r2SCAN + Kubo-Greenwood on PBEsol geometries predicts that silicon atoms randomly occupying cobalt lattice sites in Co (cobalt) [P6₃/mmc, No. 194] (6.2 defects per 100 lattice sites, initialized ferromagnetically, no phonons, orientationally averaged) (remark: not checked against measurements; this functional tends to overestimate metals' moments) has a single-spin-channel residual resistivity ρ_0 (spin parallel to the initial magnetisation) of 36 uOhm cm and a spin-resolved residual resistivity for spin opposite to the starting magnetization of 180 uOhm cm.